Calculated properties

compound	system	method	remark	result
V_O near the a-Al2O3/bixbyite-In2O3(001) interface	1.1 Å into the amorphous Al2O3 from interface 2, total charge 0, reaction: the O vacancy + H2 → 2 H on its cations	HISS	one path at one site in one model; an end point may not be fully relaxed; may include a change elsewhere in the stack; not checked against measurements	E_IS − E(site⁰) − E(H2, gas) 0.63 eV; E_FS − E(site⁰) − E(H2, gas) -1.02 eV
regular Si-O bond near the interface of Al2O3 on Si(001)	0.0 Å into the Si from interface 1, the upper (001) face of Si against Al2O3, total charge 0, reaction: Si-O + H2 → Si-H + H-O	DFT-r2SCAN	one path at one site in one model; not checked against measurements	E_IS − E(site⁰) − E(H2, gas) 0.13 eV; apparent reaction barrier measured from the isolated neutral site and gaseous H2 2.50 eV; E_FS − E(site⁰) − E(H2, gas) 1.98 eV
oxygen vacancy near the a-Al2O3/a-InGaZn4O7 interface	0.2 Å into the amorphous InGaZn4O7 from interface 2, total charge 0, reaction: the O vacancy + H2 → 2 H on its cations	r²SCAN+rVV10	one path at one site in one model; not checked against measurements	E_IS − E(site⁰) − E(H2, gas) 0.19 eV; apparent reaction barrier measured from the isolated neutral site and gaseous H2 1.04 eV; E_FS − E(site⁰) − E(H2, gas) -0.01 eV
O-vacancy defect near the Hf0.5Zr0.5O2(100) (orthorhombic)/SiO2 (amorphous) interface	0.7 Å into the orthorhombic Hf0.5Zr0.5O2 from interface 1, total charge 0, reaction: the O vacancy + H2 → 2 H on its cations	r²SCAN+rVV10	one path at one site in one model; the start was held apart, and is no minimum; the H2 is bound to the site; not checked against measurements	E_IS − E(site⁰) − E(H2, gas) 0.52 eV